DFT results

Formula  Space group  System  Method  Remark  Result
rhombohedral CuNi$_3$S$_8$  R$\bar{3}$  Zn$_\text{Ni}$ defect, 1-in-6 replacement  PBEsol+DMFT  -  largest persistent d-electron local moment in the paramagnet 0.557 μB; max. instantaneous d moment 1.165 μB
tetragonal Mn$_2$TaGe  P4/mmm  Ga$_\text{Ge}$ defect, doped with 12.5% gallium  PBEsol  -  electronic density of states near the Fermi level (within about 0.4 eV) 0.796 states/eV per atom; spin polarization around the Fermi energy -52.09 %; net spin magnetisation per cell 8.608 μB; largest single-site spin moment (m$_{max}$) 0.642 μB
In2Al3P2As3  Imm2  -  PBEsol  doubtful  average high-frequency dielectric constant 10.64; static refractive index n(0) averaged over directions 3.262
monoclinic GaIn$_5$N$_3$PAs$_2$  Cm  -  HSE06  doubtful: it includes the strain energy of another functional's geometry  ΔH$_f$ 0.00 eV atom⁻¹
Ti4NiC2  Cmcm  Mn substituting for Ni, 1 in 6  r²SCAN  -  unit-cell edge length a 3.077 Å; b 10.24 Å; unit-cell edge length c 10.98 Å; average distance from the dopant site to its 6 nearest neighbors 2.453 Å; change in cell volume per atom -0.050 %
Ca6Au5Cu  C2/m  neutral Cu-on-Au antisite (site 3 of 3), 36-atom cell  SCAN+rVV10  -  electronic density of states near the Fermi level (within about 0.4 eV) 0.623 states/eV per atom
BiZrHfSb  -  film, in (11$\bar{2}$0) orientation,, ~10 Å thick, outermost Bi replaced by As  PBEsol  -  electron work function 4.01 eV
monoclinic AgPdSr$_2$  P2$_1$/m  neutral v$_\text{Pd}$ defect, 32-atom supercell  HSE03  -  electronic density of states near the Fermi level (within about 0.4 eV) 0.454 states/eV per atom
rhombohedral UNa$_2$I$_6$  R$\bar{3}$  free-standing 2D crystal, 1 monolayer  r2SCAN+SOC  -  ionization potential 6.03 eV
In$_8$Te$_3$Se$_3$S$_2$  -  free-standing 2D crystal  GAM  doubtful: it includes the strain energy of another functional's geometry  enthalpy of mixing from the two-dimensional end members In$_4$Se$_3$S and In$_4$Te$_3$S of the same structure type -1.452 meV/atom
orthorhombic BiSbOS$_2$  Cmme  Se$_\text{S}$ defect (4-fold site), 1-in-12 replacement  DD-RSH-CAM  -  calculated maximum bandgap in the neighbourhood of the Fermi energy 0.203 eV; calculated HOMO-LUMO gap 0.203 eV
trigonal Al$_3$NiPt  P3m1  Ir$_\text{Pt}$ defect, 1-in-6 replacement  PET-OMat-S (machine-learned potential)  -  ΔE$_{sub}$ 0.38 eV
orthorhombic BiRaO$_2$I(100)  Cmcm  9.2 Å thick film  HSE06  -  electron affinity (EA) 3.34 eV
Ti4RuNi3Si4  Pm  neutral Ru-on-Ti antisite (site 1 of 4), 24-atom cell, from the pure elements  TM  doubtful: it includes the strain energy of another functional's geometry  defect formation enthalpy ΔH$_f$ 0.87 eV
Bi4Y3InO12  P1  -  r²SCAN  -  median energy of optical transitions 6.872 eV; ΔH$_{mix}$ relative to BiInO$_3$ (Pna21) and BiYO$_3$ (Pna21) 3.504 meV/atom
orthorhombic NiCr$_4$(010)  Fmmm  7.7 Å thick film  PBEsol  -  electronic density of states near the Fermi level (within about 0.2 eV) 1.156 states/eV per atom